Task: estimate the r²SCAN result for HfZrTiNi2Pd2As4 in Pm.
Answer: nearest neighbours (Ni–As) 2.35 Å, nearest neighbours (Pd–As) 2.47 Å, nearest neighbours (Zr–As) 2.60 Å, nearest neighbours (Ti–As) 2.64 Å and nearest neighbours (Hf–As) 2.68 Å

Q: What does r²SCAN+rVV10 give for RbBePuSe3 in P21/m?
A: The net moment is 0.8 μB/atom.